Simulation summary

Calculations on neutral interstitial H in CsGeO6I (P312, trigonal) (27-atom simulation cell) with r2SCAN yield a largest host-atom relaxation distance of 0.436 Å. Calculations on the (11-20) surface of TaHfCN (P3m1, trigonal) (9.3-Å-thick slab) with r2SCAN yield a mean NN distance of 2.141 Å, a distance between the top and bottom atomic planes of the slab of 7.899 Å and a separation of the closest pair of atoms of 2.044 Å. With HSE06, we obtain for neutral interstitial Xe in PtSrTeO6 (P312, trigonal) (27-atom simulation cell) a largest host-atom relaxation distance of 0.519 Å. With HSE06, we obtain for the (010) surface of NiTaGe (Pnma, orthorhombic) (7.5-Å-thick slab) an electron work function of 4.75 eV. With PBEsol, we obtain for Se-site Sb in Y2CSe (P63/mmc, hexagonal) (site fraction 1/8) a N(E) within ~0.4 eV of E_F of 0.189 states/eV per atom. With r2SCAN+SOC, we obtain for the (11-20) surface of Hf2CSn (R3m) (9.9 Å film) a N(E) within ~0.2 eV of E_F of 0.524 states/eV per atom. Calculations on the (110) surface of NiNb (P4/mmm, tetragonal) (13.4-Å-thick slab) with HSE06 (remark: doubtful: it includes the strain energy of another functional's geometry) yield an E_surf of 2.37 J m⁻². With SevenNet-0 (machine-learned potential), we obtain for the (100) surface of BiPr2O2 (I4/mmm, tetragonal) (5.9-Å-thick slab) an E_surf of 0.65 J m⁻². With HSE06, we obtain for U2MoWN8 (I4/mmm) a N(E) within ~0.4 eV of E_F of 0.230 states/eV per atom. With r2SCAN, we obtain for a two-dimensional crystal of AlInTe3 (R3m, rhombohedral) (1 ML) (remark: doubtful: it includes the strain energy of another functional's geometry) a formation energy per atom of -0.37 eV/atom. Calculations on the (11-20) surface of Ba2H3I (P-3m1, trigonal) (6.7-Å-thick slab) with r2SCAN yield an E_surf of 0.42 J m⁻². Calculations on O-site Se (5-fold site) in WSrBa2O6 (C2/m, monoclinic) (site fraction 1/24) with PBEsol yield a substitution energy E_sub of 3.73 eV. Calculations on the (010) surface of MnCrY2O6 (P21/c, monoclinic) (11.3-Å-thick slab) with r2SCAN+rVV10 (remark: not the ground state) yield an ionization potential (IP) of 4.69 eV. Calculations on neutral interstitial O in CuBaN (P-1, triclinic) (36-atom simulation cell) with HSE06 yield a computed maximum gap around the Fermi energy of 0.615 eV and a computed HOMO-LUMO energy gap ΔE_HL of 0.000 eV. Calculations on GaIn2P2As (Cm, monoclinic) with PBEsol yield a frequency of the lowest Γ-point optical mode (negative values denote imaginary frequencies) of 57.30 cm⁻¹. With PBEsol, we obtain for neutral antisite Ag on the Al sublattice (next to 5 Ag, 6 Al and 1 Cu) in Al5Cu2Ag3 (Cm, monoclinic) (supercell size: 30 atoms, reference: pure elements) a formation energy E_f of -0.39 eV. Calculations on the (100) surface of Au4InSnSb2 (I4/mmm) (5.6 Å film) with r2SCAN (remark: doubtful) yield a N(E) within ~0.2 eV of E_F of 0.522 states/eV per atom. With BLYP, we obtain for Sb substituting for Se in Pb8SSe3Te4 (R-3m) (1 in 6) (remark: doubtful: it includes the strain energy of another functional's geometry) a substitution energy E_sub of 2.01 eV. With HSE06+D3(BJ), we obtain for S-site I in Zr2PS2 (R-3m, rhombohedral) (site fraction 1/14) a N(E) within ~0.4 eV of E_F of 0.267 states/eV per atom. Calculations on the (100) surface of La2NBi (P4/nmm, tetragonal) (9.5-Å-thick slab) with BEEF-vdW yield an ionization potential (IP) of 3.25 eV. With r2SCAN, we obtain for the (10-11) surface of CaSr8Ba6 (R-3, rhombohedral) (8.6-Å-thick slab) an E_surf of 0.35 J m⁻². Calculations on the (101) surface of Al4PtGe (P4/mmm, tetragonal) (10.3-Å-thick slab) with LDA (remark: doubtful: it includes the strain energy of another functional's geometry) yield an E_surf of 1.01 J m⁻². With HSE06, we obtain for Al8AgNi6Pt (Cmmm, orthorhombic) a N(E) within ~0.4 eV of E_F of 0.289 states/eV per atom. Calculations on In-site Zn in InCaB2O6 (R-3, rhombohedral) (site fraction 1/4) with MACE-MPA-0 (machine-learned potential) yield a substitution energy E_sub of 2.46 eV.